Calculated properties

GGA-PBE predicts that tetragonal ZrOS (P4/nmm) (+0.75% biaxial strain in the (001) plane) has a min. optical phonon freq. at Γ (imag. as negative) of 158.7 cm-1.
GGA-PBE predicts that Ge3N4 (P31c) (-1.6% biaxial strain in the (0001) plane) has a direction-averaged in-plane stress σ_ip (positive for tension) of -5.524 GPa.